Calculated properties

* CrFSb2 [I4/mmm]: DFT (r2SCAN) C_abs/V of a small sphere in water (400–700 nm) 14 μm²/μm³, C_abs/V of a small sphere in water (700–1350 nm) 4.9 μm²/μm³
* As3Ba2Mo3 [P-6m2]: DFT (r2SCAN) C_abs/V of a small sphere in water (400–700 nm) 8.4 μm²/μm³, C_abs/V of a small sphere in water (700–1350 nm) 2.4 μm²/μm³